Calculated properties

Formula  Symmetry  Case  Method  Remark  Result
Gd$_4$Ca$_3$O$_9$  R3, #146  neutral oxygen monovacancy ($\mathrm{V_{O}}$), 9b position, fractional coordinates (0.04, 0.71, 0.48), oxygen-rich conditions  DFT-r2SCAN  Another defect let the crystal relax to a form that is 2 meV per atom lower, so the crystal is unstable at 0 K, and these numbers are for the undistorted form  formation energy of the unrelaxed defect 6.74 eV; change in net magnetisation 0.0 μB
SrCu$_2$Se$_2$O$_6$Cl$_2$(101)  P2$_1$, #4  Cl-terminated, with CuCl, SeO and SrO beneath  DFT-r2SCAN  -  position of filled surface states above the valence band edge 0.54 eV; tensile surface stress τ averaged over in-plane directions 0.0 N/m
orthorhombic PtSi  Pnma, #62  dilute limit of As doping  DFT-r2SCAN  it replaces Si  ΔH$_{soln}$ (at solute saturation) 1.26 eV; volume difference relative to the pure host 4.3 Å³ per solute atom
HfRuSb  F-43m  (100) surface, ending in Ru over HfSb and, on the other side, ending in HfSb over Ru  DFT-r2SCAN  -  surface energy averaged over both terminations 1.60 J/m²; mean tensile surface stress τ (in-plane average) 2.5 N/m